Calculated properties

formula & symmetry & system & method & remark & energy relative to the P63/mmc structure [meV/atom] \\
\hline
C & Fd-3m & - & GFN1-xTB (tight binding) & - & -215.0 \\
bcc Sn & - & - & GFN1-xTB (tight binding) & - & -1163 \\
beta-K2CO3 & C2/c & - & DFT (PBEsol) & - & -8.70 \\
TiP & Fm-3m & initial structure: rock salt & r2SCAN meta-GGA & doubtful: it includes the strain energy of another functional's geometry & -36.22 \\
TiSb & P63/mmc & started as wurtzite & SCAN & doubtful: it includes the strain energy of another functional's geometry & 398.5 \\
6H-GeC & P6$_{3}$mc & initial structure: P63mc & r2SCAN+D3(BJ) & doubtful: it includes the strain energy of another functional's geometry & -542.6 \\
rutile SnO$_{2}$ & P4$_{2}$/mnm & - & r2SCAN+D3(BJ) & doubtful: it includes the strain energy of another functional's geometry & -637.2 \\
Na$_{2}$O & Fm-3m & - & r2SCAN meta-GGA & - & -148.9 \\
CuSn$_{3}$ & Pm-3m & - & PET-OMat-S (machine-learned potential) & - & 40.23 \\
ZnS & P6$_{3}$/mmc & NiAs-type input structure & DFT-LDA & doubtful: it includes the strain energy of another functional's geometry & 25.80 \\
CrSb & Cmcm & - & DFT-LDA & doubtful: it includes the strain energy of another functional's geometry & -0.02 \\
fcc Mg & - & - & revPBE & doubtful: it includes the strain energy of another functional's geometry & -1.74 \\
InS & P6$_{3}$/mmc & starting from the wurtzite structure & DFT-LDA & doubtful: it includes the strain energy of another functional's geometry & 188.3 \\
wurtzite BP & P63mc & - & DFT (PBEsol) & doubtful: it includes the strain energy of another functional's geometry & -452.4 \\
zinc blende NbN & F-43m & - & DFT-LDA & doubtful: it includes the strain energy of another functional's geometry & 519.1 \\
BaCu & Pm-3m & - & r2SCAN+D4 & doubtful: it includes the strain energy of another functional's geometry & 148.1 \\
FeTe & Fm-3m & - & rSCAN & not the ground state; doubtful: it includes the strain energy of another functional's geometry & 244.5 \\
FeS & P6$_{3}$mc & - & r2SCAN meta-GGA & doubtful: it includes the strain energy of another functional's geometry & 46.42 \\
AlN & P6$_{3}$/mmc & NiAs-type input structure & PBE+D3(BJ) & doubtful: it includes the strain energy of another functional's geometry & 166.2 \\
rock salt BN & - & - & non-SCC DFTB+LJ (tight binding) & doubtful: it includes the strain energy of another functional's geometry & 2892 \\
NaBeAs & P6$_{3}$/mmc & initial structure: P63mc & DFT (PBE) & - & -0.06 \\
body-centered cubic Ag & - & - & GFN1-xTB (tight binding) & - & 38.29 \\
antiferrodistortive SrTiO$_{3}$ & - & - & SevenNet-0 (machine-learned potential) & - & -38.24 \\
FeAs & P63/mmc & started as wurtzite & AM05 & not the ground state; doubtful: it includes the strain energy of another functional's geometry & 491.4 \\
HgBiO$_{2}$ & C2/m & - & PBE+D3(BJ) & - & -163.6 \\
cubic BaTiO$_{3}$ & - & - & rev-vdW-DF2 & doubtful: it includes the strain energy of another functional's geometry & -8.07 \\
VN & P6$_{3}$/mmc & NiAs-type input structure & r2SCAN meta-GGA & doubtful: it includes the strain energy of another functional's geometry & 48.80 \\
GaS & P6$_{3}$/mmc & starting from the wurtzite structure & PBE+D3(BJ) & doubtful & 310.3 \\
HfN & P6$_{3}$/mmc & NiAs-type input structure & WC & doubtful: it includes the strain energy of another functional's geometry & 336.5 \\
3C-SiC & F-43m & - & PBE+D2 & doubtful: it includes the strain energy of another functional's geometry & -621.8 \\
α-NaS & - & - & PET-OMat-S (machine-learned potential) & - & 8.25 \\
MgO & - & - & DFT (PBE) & doubtful: it includes the strain energy of another functional's geometry & -33.68 \\